initially bare tetragonal SrTiO3(001), TiO2-ended, after replacing 9.9 O per nm² by 2 F each, reaction O(surface) + F2(g) → 2 F(surface) + 1/2 O2(g), 1.21 nm² cell by r2SCAN+rVV10 (remark: not checked against measurements; a rebuilt layer, which a real surface needn't reach; the slab may be too thin) -> mean reaction energy (from zero up to this coverage) -5.27 eV
HfS2 (P-3m1) with Nb on 2.08% of the Hf sites (3.1×10²⁰ cm⁻³), bulk layered crystal, periodic array of neutral dopants, at the undoped r2SCAN+rVV10 lattice, site symmetry 2/m, no spin-orbit coupling by r2SCAN on r2SCAN+rVV10 geometries (remark: not checked against measurements; another form is close in energy, and other methods may prefer it; other states lie between the host-like edges) -> computed change in the band gap on doping (between the host-like band edges) -0.010 eV
amorphous Ga-Zn oxide (Ga:Zn = 5:1), O atom (bonded to 3 Ga and 1 Zn at 1.84 to 2.14 Å), defect-free, quenched sample 7 by r2SCAN with semicore states (remark: such values missed their lab check; a learned potential made the glass) -> quadrupole coupling C_Q of ¹⁷O 2.99 MHz
pseudomorphic Al0.25Ga0.75N/GaN(0001), N atom (bonded to 1 Al at 1.90 Å and 3 Ga at 1.95 to 2.00 Å; 3.1 Å from the defect's centre; 1.6 Å into the Al0.25Ga0.75N from the interface at the N face (000-1) of GaN) at an N vacancy (charge 0; spin moment 1 μB; 1.6 Å into the Al0.25Ga0.75N from the interface at the N face (000-1) of GaN) in a stack by PBEsol ΔSCF on HSE06 geometries (remark: atoms' shifts narrowly missed their lab check; one small model of the interface; the alloy is an ordered stand-in) -> initial-state part of the N 1s shift (relative to the same atom without the defect) 0.15 eV, final-state (screening) part of the N 1s shift (relative to the same atom without the defect) -0.16 eV